DFT results

HSE03 run on MgZnSi2O6 in R3 finished: calculated max. energy gap near EF = 6.380 eV, calculated HOMO-LUMO gap = 6.380 eV
PBE run on tetragonal AgTe2Se in I4/mmm, no. 139 finished: unit cell dimension a = 5.823 Å, length of lattice vector c = 6.186 Å, density ρ = 7.000 g/cm3, mean nearest-neighbor separation = 2.911 Å, minimum atomic pair distance r_min = 2.911 Å
PBE run on orthorhombic Na4Pd3AuPb4 in C222, no. 21 finished: DOS near EF (about ±0.4 eV) = 0.357 states/eV per atom
PBE run on monoclinic Sn2PtSSe5 in Cm, no. 8, 2D sheet, 1-layer-thick film (remark: doubtful) finished: electron affinity χ = 4.62 eV